Calculated properties

WC gives the (110) face of anhydrous calcium sulfate (CaSO₄) in F-43m, no. 216 (9.1 Å slab) (remark: doubtful: it includes the strain energy of another functional's geometry) a surface energy of 0.4 J/m^2.
PBEsol predicts that neutral V_Si in zirconium beryllium silicide (ZrBeSi) in P6₃/mmc, no. 194 (24-atom supercell, referenced to the pure elements) (remark: doubtful) has an energy of formation of 3.7 eV.